Computed values

- CuHfNS in R-3m, (11-20) face, 9.0 Å film: DFT (LDA) electron affinity 4.5 eV
- SrCa5Se6 in C2/m, (010) face, 6.3 Å film: DFT-HSE06 electron affinity 2.6 eV
- ordered Cd0.2Hg0.8S0.4Se0.6 in Imm2, (100) face, 8.5 Å film: SOGGA electron affinity 4.7 eV
- Na3Ba3As2Bi in P-62m, (10-10) face, 21.2 Å film: optPBE-vdW electron affinity 2.2 eV
- SrAl2As2 in P63/mmc, (11-20) face, 4.0 Å film: vdW-DF2 electron affinity 3.0 eV
- Rb2CaSn2Se4 in C2/m, (010) surface, 4.2 Å film: DFT-HSE06 electron affinity 3.1 eV
- PbSbO2I, film with its surfaces parallel to the (110) planes, about 11 Å thick (on the ordered crystal's own axes), with Cl for the outermost I: HISS electron affinity 2.9 eV
- ScBiS2 in C2/c, (010) surface, 7.3 Å film: DFT-HSE06 electron affinity 3.8 eV
- Sb2SSeI2 in Pm, nanosheet, 3 layers: r²SCAN+D3(BJ) (remark: doubtful) electron affinity 4.3 eV
- YPSe4 in P-1, sheet, 2 layers: r²SCAN+D3(BJ) electron affinity 4.5 eV
- LiH2N, nanosheet: DFT-HSE06 electron affinity 1.1 eV
- BaCa2P2 in P-3m1, (10-11) surface, 14.5 Å film: DFT-HSE06 electron affinity 1.5 eV
- InRhO3 in Pnma, (001) face, 5.3 Å film: DFT-r2SCAN electron affinity 4.8 eV
- ordered Mg0.4Zn0.6S0.8Te0.2 in R3m, (11-20) face, 7.9 Å film: DFT-HSE06 electron affinity 3.1 eV
- In2SnS in I-42d, (110) face, 4.4 Å film: DFT-r2SCAN electron affinity 3.6 eV
- HgSnS in P21/m, (010) face, 6.0 Å film: PBEsol+D3(BJ) (remark: doubtful) electron affinity 4.0 eV